Simulation summary

Calculations on CsBi2Br7 [P-1] with AMSET (r²SCAN's bands fitted to HSE06's, with spin-orbit coupling) yield a thermoelectric power from AMSET for 10¹⁹ holes/cm³ at 300 K of 518 uV/K, a polar optical phonon scattering rate of holes in the pure crystal at 300 K of 670.0 per ps and a relative contribution of polar optical phonons to hole scattering in the pure crystal at 300 K of 95 %.

Calculations on tetragonal potassium tetrafluoroaurate [I4/mcm] with DD-r²SCANH with spin-orbit coupling yield a minimum direct energy gap less the fundamental gap with the dielectric-dependent hybrid DD-r²SCANH of 0.01 eV.

With r2SCAN, we obtain for orthorhombic lutetium nickel germanide (LuNiGe3) [Cmmm] a mean atomic volume of 17 Å^3/atom.

Calculations on monoclinic Li4Ca3Si2N6 [C2/m] with r2SCAN yield a volumetric mass density of 2.87 g cm⁻³, a signed distance to the hull of all other phases (positive above) of -28 meV atom⁻¹ and a cohesive energy of 4.53 eV per atom.

With r2SCAN, we obtain for CaInAlS4 [I-4] a B_0 of 29 GPa.

With HSE06, we obtain for KNbWO6 [R3m] a theoretical lowest direct bandgap of 3.40 eV and a theoretical fundamental gap including spin–orbit effects of 3.32 eV.

With a learned potential, at 300 K with vibrations, on a structure that the potential relaxed and DFT didn't, we obtain for orthorhombic intermetallic ErCdGa3 [Imma] a V(300 K) from an ML potential including phonons of 19.54 Å^3/atom.

With r2SCAN, we obtain for trigonal molybdenum gallium carbide (Mo2Ga2C) [P-3m1] a volumetric mass density of 8.02 g cm⁻³, a cohesive energy of 4.90 eV per atom and a N(E_F) of 0.741 per eV per atom.

Calculations on cubic Li16Nd5S4Cl23 [F-43m] with r²SCAN+rVV10 yield a min. optical phonon freq. of 32 1/cm, a lowest polar phonon frequency of 43 1/cm and a width of the negative-permittivity region between 30 and 330 cm⁻¹ of 100 1/cm.

With r²SCAN+rVV10, we obtain for tetragonal molybdenum silicide (Mo3Si4) [I4/mmm] a theoretical electronic band gap of 0.0 eV.

With r2SCAN, we obtain for tetragonal copper gallium aluminum sulfide (Cu2GaAlS4) [I-4] a theoretical electronic band gap of 1.7 eV.

Calculations on orthorhombic Tl2GeI4 [P21212] with r2SCAN yield a formation energy from the elements of -0.6 eV per atom.

With the Bethe-Salpeter equation (on r²SCAN's bands), we obtain for rock-salt SrO [Fm-3m] an E_b^BSE (lowest singlet exciton) of 0.519 eV, an E(first bright exciton) − E(S_1) of 7 meV, a first bright exciton's total oscillator strength of 4.54 per nm³, a first bright exciton's oscillator strength in its most strongly absorbed polarisation of 4.5 per nm³ and an energy of the lowest singlet exciton relative to the lowest triplet of 45.6 meV.

With r²SCAN+rVV10, we obtain for rhombohedral sodium yttrium selenide (NaYSe2) [R-3m] a min. optical phonon freq. of 128 1/cm, a wavenumber of the highest vibrational mode at the Brillouin zone center with TO–LO splitting of 244 1/cm and a frequency of Na vibrating in phase with its periodic images of 152 1/cm.

With r2SCAN, we obtain for CaMgPd [Pnma] a total solar absorptance of a smooth, flat surface of 30 %, a localized surface plasmon resonance quality factor −ε_1/ε_2 at 350 nm of 0.63, a reflectance (350 nm) of 49 %, a daylight transmittance at a film thickness of 10 nm of 40 %, a reflectance contrast between polarisations at 350 nm of 2 points and an E_p,mid/E_p,max of the three principal plasma energies of 0.94.

With PBEsol, we obtain for BaAl6Ge2 [P4/mmm] a mean atomic volume of 20 Å^3/atom.